r2SCAN run on CuAu-type BiNa (remark: without LO-TO splitting) finished: highest-frequency Γ mode without LO–TO splitting = 160 cm-1